Computed values

With PBE0-D3(BJ)//ωB97X-D3(BJ), we obtain for gaseous Re(SiH2Cl)Cl4 (remark: the singlet is spin-contaminated, so the true gap may be twice this; strong spin-orbit coupling is left out) an energy of the singlet state with respect to the triplet state of 29.7 kJ mol⁻¹.